Calculated properties

1. TaNbV4 (F-43m): SevenNet-l3i5 (machine-learned potential) cell volume per atom 15.3 Å3/atom
2. RuNiAu2 intermetallic (P4mm): r2SCAN (remark: doubtful: the cells may be in different spin or electronic states, so their differences needn't come from the stated change) cell volume per atom 14.8 Å3/atom
3. SrCuP (strontium copper phosphide) (P-6m2): HSE12 cell volume per atom 21.0 Å3/atom
4. VAgAu (Cm), 1 + 1 superlattice: r2SCAN cell volume per atom 16.3 Å3/atom
5. TaNb2WGa2 intermetallic (P4mm), m/n superlattice, m = 1, n = 1: OFR2 cell volume per atom 16.4 Å3/atom
6. Ir2 S1 Se1 Sn2 (P-1), m/n superlattice, m = 4, n = 4: HSE06 cell volume per atom 19.3 Å3/atom
7. CeZrS4 (cerium zirconium sulfide) (P4/mmm), m/n superlattice, m = 1, n = 1: PET-OMat-S (machine-learned potential) cell volume per atom 22.0 Å3/atom
8. MgZnC3 (P2/c), 2 + 2 superlattice: vdW-DF2 cell volume per atom 13.1 Å3/atom